First-principles data

* 4H-SiC, $\mathrm{As_{Si}}$-$\mathrm{P_{C}}$ pair, hk pair with h on the C sublattice and k on the Si sublattice, net magnetic moment 1 μB when the charge is +1 and 0 μB when it is 0: DFT-HSE06 (remark: one charge is never the lowest (negative U); the same atoms are lower as another defect) (+1/0) thermodynamic transition level above the valence band edge 2.47 eV, (+1/0) thermodynamic transition level below the conduction band edge 0.67 eV
* 2H-AlN, $\mathrm{B_{Al}}$-$\mathrm{V_{N}}$ pair, charge 0, spin 1/2, about Cs symmetry, nucleus: Al with 4 N at 1.88 to 1.91 Å, 2.87 Å from the atom with the most spin, mean of 2 alike, the lower in isotropic coupling's size of 2 such: r²SCAN on HSE06 geometries e²qQ/h of ²⁷Al 2.33 MHz, Voronoi atomic spin population ρ 0.014 electrons
* reaction Ti(N(CH3)2)2Cl2* → Ti(N(CH3)2)Cl2* + N(CH3)2* on Si-terminated C54-TiSi2(111) precovered with 5.1 I per nm², supercell area of 1.36 nm²: rev-vdW-DF2 (remark: this method missed its lab check on clean surfaces' barriers; the surface itself rearranges; any barrier to entering the layer is left out; only an estimate, as no saddle converged) E$_{a}$,app (from the gas-phase reactant) 0.24 eV
* rutile TiO$_{2}$ (space group P4$_{2}$/mnm, tetragonal), point defect $\mathrm{Pd_{Ti}}$, charge -2, spin 1, about D2h symmetry, nucleus: Ti with 6 O at 1.86 to 2.00 Å, 3.57 Å from the atom with the most spin, mean of 4 alike: PBEsol on HSE06 geometries (remark: not checked against measurements) C$_{Q}$(⁴⁷Ti) -26.1 MHz
* CHCHC adsorbate on Rh(100): rev-vdW-DF2 sum of net atomic Bader charges over the adsorbate -0.46 e, ΔWF on adsorption, 1.16 nm² per adsorbate -0.35 eV, highest harmonic vibrational frequency of the adsorbate 3028 1/cm
* LiNbO$_{3}$ (space group R3c, rhombohedral), cleavage along the (10$\bar{1}$1) plane, LiNbO$_{3}$-type, cut containing steps, periodic in a 5.50 × 9.11 Å cell (angle 94°): HSE06 on r²SCAN geometries (remark: not checked against measurements; may depend on the slab's thickness; the slab may have begun to change phase, so it may depend on the thickness) Griffith work of fracture after relaxation (both fracture surfaces together, lowest-energy structure identified by r2SCAN) 1.841 J/m^2
* W (space group Im$\bar{3}$m, cubic), V substituting for W at the unstable stacking fault for 1/2[11$\bar{1}$] slip on (112): DFT-r2SCAN (remark: not checked against measurements) E$_{seg}$ at the site nearest the fault plane, negative for binding 0.055 eV
* the second transition state in the aqueous cleavage of the Si-N bond of Si(OSiH3)(NH2)2-NHSiH3 (a cluster model of silicon oxynitride) by HO2⁻ (keeping its O-O bond), 3 further explicit waters, etchant at 1 mol/L, associative path; at this point: H transfer: ωB97M-V/SMD//B3LYP-D4 Wiberg bond index (WBI) for the Si-N bond to the departing group 0.47, IAO partial charge of the central Si 1.72 e, leaving N atom charge (IAO) -1.07 e
* Mo(C$_{6}$H$_{6}$)* → Mo* + C$_{6}$H$_{6}$* on Mo(321) with 16.2 preadsorbed O atoms per nm², supercell area of 1.11 nm²: rev-vdW-DF2 (remark: this method puts whole depositions too far uphill; an adsorbed state may be short-lived) Δ$_{r}$E for separately adsorbed species 1.92 eV
* HfO2 (space group Pca21), Ti on Hf's site next to interstitial H, charge -3, spin 1, about C1 symmetry, nucleus: O with 3 Hf at 2.04 to 2.32 Å, 1 H at 2.15 Å and 1 Ti at 2.25 Å, 2.25 Å from the atom with the most spin: r²SCAN on HSE06 geometries (remark: the electron may be partly the host's own) ¹⁷O NQCC 0.53 MHz, Voronoi atomic spin population ρ 0.028 electrons
* MgO (space group Fm-3m), Pt on Mg's site, net spin 0 μB at charge +2 and 1 μB at charge +1: HISS + one-dimensional multiphonon theory with HSE06 coupling (remark: the carrier changes its orbital on the way; from an extrapolated curve; other routes probably dominate; such values missed their lab check badly, and real capture can be far faster) direct multiphonon electron capture cross-section at room temperature, charge state +2 6.3e-20 cm²
* wurtzite GaN, $\mathrm{Li_{Ga}}$-$\mathrm{Mn_{Ga}}$ pair, charge +1, spin 1/2, about Cs symmetry, nucleus: Ga with 4 N at 1.93 to 2.02 Å, 3.2 Å from the atom with the most spin, mean of 2 alike: DFT-HSE06 (remark: the ground state is unsure; may not be the lowest state of this charge; may be spin-contaminated; the isotropic part lacks core polarization) isotropic hyperfine parameter a(⁶⁹Ga) 53.1 MHz, Ga-69 dipolar hyperfine constant A$_{dip}$ (A∥ = A$_{iso}$ + 2A_dip) 3.88 MHz
* H at an interstitial site in amorphous Ga-Sn oxide (Ga:Sn = 1:1 at. ratio), q = +1, H attached to an O that binds Ga at 2.04 Å, Ga at 2.16 Å and Sn at 2.25 Å, with the second-nearest O 1.75 Å from H: DFT-r2SCAN (remark: a learned potential made the glass; this method's wavenumbers just missed their lab check) O-H stretching frequency in the harmonic approximation 3214 1/cm, d_O-H 0.993 Å, H Bader charge 0.63 e
* monoclinic ZrO$_{2}$ (P21/c) alloyed with Sc and W at 6.25% and 3.12% of the metal sites, respectively, unstressed, disorder represented by a single Zr$_{29}$Sc$_{2}$WO$_{64}$ quasirandom cell: HSE06 on r²SCAN+rVV10 geometries (remark: not checked against measurements) energy above the polar orthorhombic phase (Pca2_1) -60.2 meV per formula unit
* In-Zn-O in the amorphous phase (In:Zn at. ratio 1:2), Zn atom (bonded to 4 O at 1.89 to 2.08 Å), pristine, quenched model 7: DFT-r2SCAN (remark: such values missed their lab check; a learned potential made the glass) ⁶⁷Zn quadrupole coupling constant (C_Q) -25.9 MHz, quadrupolar asymmetry parameter η$_{Q}$ 0.29
* H$_{2}$O adsorbed on the Ru(0001) surface precovered with 6.9 × 10^14 CH$_{3}$/cm², supercell area of 1.02 nm²: rev-vdW-DF2 shortest O-Ru distance (adsorbate O, surface Ru) 2.35 Å, O–H bond distance in the adsorbate 0.98 Å
* hydrolytic cleavage of the titanium–oxygen bond of the TiO$_{2}$ model compound TiF$_{3}$-OTi(OH)$_{3}$ by H$_{3}$O⁺ in aqueous acid, 3 extra explicit H2O, [etchant] = 1 M, hydrolysis pathway: ωB97M-V/SMD//B3LYP-D4 (remark: this method missed its lab check; includes the metal's uptake of water; the metal may hold too few waters; forms with a further bridge, which can be much lower, were left out) ΔE$_{el}$(separated reactants → reactant complex) -136.4 kJ mol⁻¹, relative electronic energy of the Ti–O cleavage transition state (separated reactants as zero) -75.3 kJ mol⁻¹, electronic energy of the post-reaction complex with respect to the separated reactants -86.1 kJ mol⁻¹
* beta-Si3N4 (space group P63/m), C on N's site next to Mg on Si's site, charge 0, spin 1/2, on the N site with 3 Si at a mean 1.73 Å, about C1 symmetry, nucleus: N with 3 Si at 1.71 to 1.72 Å, 2.56 Å from the atom with the most spin: DD-PBE0 on HSE06 geometries a$_{iso}$(¹⁴N) 3.60 MHz, ¹⁴N anisotropic hyperfine constant b (A∥ = a + 2b) 2.56 MHz, C$_{Q}$(¹⁴N) -1.91 MHz, Voronoi atomic spin population ρ 0.043 electrons
* CH$_{4}$ on the 2×1 reconstructed Si(100) surface terminated by one Br per dimer atom, molecular adsorbate, areal density 0.85 nm⁻²: r²SCAN+rVV10 shortest nonbonded H···Br distance between adsorbate H and surface Br 3.15 Å, largest change in C–H bond distance upon adsorption 0.001 Å
* scission of a ring bond in cyclo[CCCH$_{2}$CHCCCHCH]*, yielding CCH$_{2}$CHCCCHCHC*, on Ir(100): r²SCAN+rVV10//rev-vdW-DF2 (remark: the same calculation in rev-vdW-DF2 missed its lab check) reaction barrier measured from the adsorbed reactant 1.35 eV
* α-cristobalite SiO$_{2}$(101) surface with 2.4 OSi(CH3)3 and 2.4 OH groups per nm², C atom (in a molecule with no bond to the surface; bonded to 3 H and N; one of 6 alike) of intact adsorbed HfCp(NMe2)3, adsorbed at an areal density of 0.61/nm²: PBEsol ΔSCF on r²SCAN+rVV10 geometries (remark: its lab check passed, but had no case like this; one of several forms of this termination) C 1s core-level binding energy (CLBE, from the surface's pre-adsorption vacuum level, aligned to one measured peak) 289.97 eV
* the gas-phase dissociation GaCl2(NiPr2) → GaCl2 + NiPr2: r²SCAN-D4//ωB97X-D3(BJ) (remark: not checked against measurements) bond dissociation energy (BDE) at 0 K 2.88 eV
* clean p(2×2)-reconstructed Si$_{0.5}$Ge$_{0.5}$(100) surface with asymmetric dimers, F atom (in F3S; bonded to S; F-S 1.75 Å; one of 2 alike) of reacted SF6 (split into F3S (on Ge), F (on Ge) and 2 × F (on Si)), adsorbed at an areal density of 0.82/nm²: r²SCAN on r²SCAN+rVV10 geometries (remark: one random arrangement of the alloy; other products may be lower) initial-state Bader charge of F (no core hole) -0.67 e, F Bader charge (core-hole state, incl. hole charge) 0.01 e, adsorbate Bader electron gain in the core-hole state (overstates charge transfer) 0.27, spread of initial-state F 1s binding-energy shifts over like sites (maximum minus minimum) 0.14 eV
* wurtzite ZnO (space group P63mc), interstitial N, charge +1, 2 unpaired electrons, no free-carrier scattering, 1e20 defects/cm³: r²SCAN + T-matrix and Boltzmann transport (remark: this method missed its lab check on dopants that give free carriers; the defect's scattering is probably a little low; leaves out scattering by the defect's spin or reorientation; rough, as an atom is too loosely held to be harmonic) κ$_{lat}$ perpendicular to c at room temperature 34.8 W m⁻¹ K⁻¹, lattice contribution to the thermal conductivity in the c direction at room temperature 37.3 W m⁻¹ K⁻¹